First-principles data

| Formula | Space group | System | Theory | Remark | Result |
|---|---|---|---|---|---|
| In2AlGaN4 | P3m1 | - | DFT-PBE | - | hole eff. mass (directional harmonic avg.) 0.284 m0 |
| AgAlO2 | R3m | at 4.5 GPa | SCAN | - | hole eff. mass (directional harmonic avg.) 1.305 m0 |
| silver diphosphide | P21/c | +2% biaxial strain in the (001) plane | DFT-PBEsol | - | hole eff. mass (directional harmonic avg.) 0.261 m0; E(ε) − E(0) 5.018 meV/atom; average in-plane normal stress (+ tensile, − compressive) 2.164 GPa |
| BaAl2SnO6 | R3 | - | DFT-PBEsol | - | hole eff. mass (directional harmonic avg.) 1.341 m0 |
| KCuH2O2 | C2 | at 10 GPa | DFT (r2SCAN) | - | hole eff. mass (directional harmonic avg.) 2.637 m0 |
| Ge5Si7 | Cm | +0.5% biaxial strain in the (001) plane | GFN1-xTB (tight binding) | doubtful: the gap is so narrow that the bands may be inverted | hole eff. mass (directional harmonic avg.) 0.239 m0 |
| Sn2NF | Pmn21 | -3% uniaxial strain along [100] | rev-vdW-DF2 | doubtful: the gap is so narrow that the bands may be inverted | hole eff. mass (directional harmonic avg.) 0.364 m0 |
| R-phase bismuth ferrite | - | at 15 GPa | LDA+U | doubtful | hole eff. mass (directional harmonic avg.) 1.153 m0 |
| Ge2N2O | Cmc21 | -3.6% biaxial strain in the (100) plane | DFT (LDA) | - | hole eff. mass (directional harmonic avg.) 1.878 m0 |
| Na2AgSbBr6 | Fm-3m | - | DFT (r2SCAN) | - | hole eff. mass (directional harmonic avg.) 0.319 m0 |
| tantala | Cm | +0.8% uniaxial strain along [001] | DFT-PBE | - | hole eff. mass (directional harmonic avg.) 2.272 m0; E(ε) − E(0) 0.665 meV/atom; σ (uniaxial, tension positive) 2.207 GPa |
| In2GaAlS5O | Cm | -1.2% uniaxial strain along [010] | DFT-PBEsol | doubtful | hole eff. mass (directional harmonic avg.) 0.636 m0 |
| Mo4S4Se3Te | P3m1 | - | DFT (LDA) | doubtful: the gap is so narrow that the bands may be inverted | hole eff. mass (directional harmonic avg.) 1.760 m0 |
| Ba2TiSnO6 | P4/mmm | -2.4% biaxial strain in the (100) plane, other dimensions held | DFT-PBEsol | doubtful | hole eff. mass (directional harmonic avg.) 1.047 m0 |
| YScAlN3 | C2/m | at 3 GPa | DFT-PBE | - | hole eff. mass (directional harmonic avg.) 0.409 m0 |
| LiAg3O2 | Ibam | +1.12% shear strain between [010] and [001] | DFT-PBE | - | hole eff. mass (directional harmonic avg.) 0.514 m0 |
| Ca2BiTaO6 | I4/m | - | DFT-PBEsol | - | hole eff. mass (directional harmonic avg.) 0.466 m0 |
| Hf2Zr3O10 | R-3m | at 2 GPa | PW91 | - | hole eff. mass (directional harmonic avg.) 0.706 m0 |
| La2ScAlO6 | P4/mmm | at 4.5 GPa | DFT (r2SCAN) | - | hole eff. mass (directional harmonic avg.) 0.748 m0 |
| Cs2PdF6 | Fm-3m | -2% uniaxial strain along [111] | DFT-PBEsol | doubtful | hole eff. mass (directional harmonic avg.) 5.267 m0 |
| InAl3PAs3 | Pm | -1.6% uniaxial strain along [001] | PBE+D4 | - | hole eff. mass (directional harmonic avg.) 0.245 m0 |
| MgHg3Zn2S6 | P3m1 | - | GLLB-SC | - | hole eff. mass (directional harmonic avg.) 0.373 m0 |
| InAl3N4 | P-6m2 | - | vdW-DF-cx | - | hole eff. mass (directional harmonic avg.) 0.547 m0 |
| LiBGeO4 | I-4 | -2.4% biaxial strain in the (001) plane | DFT-PBEsol | doubtful | hole eff. mass (directional harmonic avg.) 3.574 m0 |
| PbHg3Se2Te2 | Cm | - | GLLB-SC | - | hole eff. mass (directional harmonic avg.) 0.761 m0 |
| ScInGa2O6 | R3 | +1.5% biaxial strain in the (0001) plane, other dimensions held | DFT (r2SCAN) | doubtful | hole eff. mass (directional harmonic avg.) 2.744 m0 |
| Pb3CdSe2Te2 | R3m | +2.25% shear strain between [11-20] and [1-100] | DFT-PBEsol | - | hole eff. mass (directional harmonic avg.) 0.277 m0; E(ε) − E(0) 0.931 meV/atom; shear stress τ 0.455 GPa |
| WMoO6 | Pmn21 | +1% biaxial strain in the (010) plane | rev-vdW-DF2 | - | hole eff. mass (directional harmonic avg.) 1.904 m0; E(ε) − E(0) 2.186 meV/atom; average in-plane normal stress (+ tensile, − compressive) 2.817 GPa |
| ZrSi4C5 | R3m | - | PW91 | doubtful | hole eff. mass (directional harmonic avg.) 0.798 m0 |
| LaH2F | P6/mmm | - | WC | doubtful | hole eff. mass (directional harmonic avg.) 0.293 m0 |
| Y2ScInN4 | P2/m | -1.6% biaxial strain in the (001) plane | DFT-PBE | - | hole eff. mass (directional harmonic avg.) 0.452 m0 |
| InSc4N5 | I4/m | - | WC | - | hole eff. mass (directional harmonic avg.) 0.441 m0 |